{"formula": "GeO4V(110)", "sg": "Cmmm", "case": "top layer O, then Ge, from the bulk band edges", "xc": "r2SCAN+U", "EA [eV]": 6.38}
{"formula": "titanium trialuminide", "sg": "I4/mmm", "case": "Ge in dilute solid solution", "xc": "r2SCAN", "remark": "it replaces Al", "enthalpy of solution at saturation [eV]": -0.06, "ΔV [Å³ per solute atom]": -0.7}
{"formula": "Ba3S4I2", "sg": "C2/c", "case": "(001) surface, ending in half a plane of S over I, S, 3 Ba, S, I and 2 S", "xc": "r2SCAN+rVV10", "surface energy γ [J/m2]": 0.50}
{"formula": "2H-MoS2", "sg": "P63/mmc", "case": "Ta on Mo's site next to a vacancy of Mo", "xc": "HSE06", "remark": "shallow levels aren't counted", "maximum stable charge [e]": 0}